amorphous SiO2 surface with an OH density of 4.1 nm⁻², etch step (*O)2Si(OH)2 + HF(g) + HF(g) → (*O)SiF(OH)2 + *OH + HF(g) (HF breaking the Si-O back bond, with a second HF as the proton's relay), at one SiO₄ unit with initial-state Si–O distances of 1.60, 1.63, 1.64 and 1.64 Å, lateral cell area 1.45 nm² by transition-state theory on ωB97M-V//r2SCAN+rVV10 with a CCSD(T) cluster correction (remark: r2SCAN+rVV10 missed its lab check on barriers; a higher saddle may lie on the way; one patch of a glass that a learned potential made; one site of one small amorphous model; the surface is metastable, as it has a lower form) → log10 of the rate constant of crossing the barrier in s⁻¹ (from the adsorbed state, 25 °C) -15.0, log10 of the rate constant of crossing the barrier in s⁻¹ (from the adsorbed state, 250 °C) -3.7, log10 of the rate constant of crossing the barrier in s⁻¹ (from the adsorbed state, 600 °C) 2.2